r²SCAN on HSE06 geometries predicts that a Zn atom occupying an Y lattice site (Zn_Y) in cubic Y₂O₃ (charge +2, spin 3/2, on the Y site with 6 O at a mean 2.28 Å, about C3 symmetry, nucleus: O with 4 Y at 2.26 to 2.31 Å, 2.82 Å from the atom with the most spin, mean of 3 alike) (remark: a lower, rearranged state exists; the ground state is unsure) has a ¹⁷O quadrupole coupling constant of -0.83 MHz and a spin density integrated over the atom's Voronoi cell of 0.042 electrons. r²SCAN on HSE06 geometries predicts that a Ca–Ta defect pair (Ca_Hf–Ta_Hf) in monoclinic HfO₂ (#14) (charge -2, spin 1/2, about C1 symmetry, nucleus: O with 3 Hf at 2.09 to 2.29 Å and 1 Ta at 2.26 Å, 2.26 Å from the atom with the most spin) has a ¹⁷O quadrupole coupling constant of -1.12 MHz and a spin density integrated over the atom's Voronoi cell of 0.040 electrons. HSE06 hybrid DFT predicts that Mg on Al's site next to Zn on Al's site in α-Al2O3 (R-3c) (charge 0, spin 1, about C1 symmetry, nucleus: O with 3 Al at 1.86 to 1.95 Å and 1 Zn at 2.07 Å, 2.55 Å from the atom with the most spin) (remark: the sign means little, as η is near 1) has a ¹⁷O quadrupole coupling constant of -2.69 MHz and a η of 0.96. r²SCAN on HSE06 geometries gives a Ga atom occupying a Ge lattice site (Ga_Ge) in rutile GeO₂ (#136) (charge 0, spin 1/2, about Cs symmetry, nucleus: O with 3 Ge at 1.87 to 1.93 Å, 2.6 Å from the atom with the most spin, mean of 2 alike) a ¹⁷O quadrupole coupling constant of 7.18 MHz and a spin density integrated over the atom's Voronoi cell of 0.033 electrons. r²SCAN on HSE06 geometries predicts that a La–Sc defect pair (La_Zr–Sc_Hf) in ordered Hf₀.₅Zr₀.₅O₂ (#7) (polar orthorhombic phase, Hf and Zr in alternate (001) planes, charge -1, spin 1/2, about C1 symmetry, nucleus: O with 1 O at 2.09 Å, 1 Hf at 2.16 Å, 2 Zr at 2.18 to 2.23 Å and 1 Sc at 2.40 Å, 2.09 Å from the atom with the most spin) (remark: this charge is never the stable one) has a ¹⁷O quadrupole coupling constant of -5.68 MHz and a spin density integrated over the atom's Voronoi cell of 0.376 electrons. HSE06 hybrid DFT predicts that a N–Si defect pair (N_O–Si_Hf) in zircon-type HfSiO₄ (charge 0, spin 1/2, about Cs symmetry, nucleus: O with 1 Si at 1.63 Å and 2 Hf at 2.11 to 2.27 Å, 2.92 Å from the atom with the most spin, mean of 2 alike) (remark: the sign means little, as η is near 1) has a ¹⁷O quadrupole coupling constant of -2.84 MHz and a η of 0.91. r²SCAN on HSE06 geometries gives a C–Mg defect pair (C_O–Mg_Ga) in monoclinic Ga₂O₃ (charge +2, spin 1/2, on the O site with 3 Ga at a mean 1.91 Å and the Ga site with 6 O at a mean 2.00 Å, about C1 symmetry, nucleus: O with 1 C at 1.37 Å and 2 Ga at 1.94 to 2.19 Å, 1.37 Å from the atom with the most spin) a ¹⁷O quadrupole coupling constant of -6.84 MHz and a spin density integrated over the atom's Voronoi cell of 0.078 electrons. r²SCAN on HSE06 geometries gives Ga on Mg's site next to Ga on Mg's site in MgO (Fm-3m) (charge +1, spin 1/2, about C2v symmetry, nucleus: O with 5 Mg at 2.08 to 2.12 Å and 1 Ga at 2.16 Å, 2.16 Å from the atom with the most spin, mean of 2 alike) (remark: this charge is never the stable one) a ¹⁷O quadrupole coupling constant of -1.40 MHz and a spin density integrated over the atom's Voronoi cell of 0.073 electrons.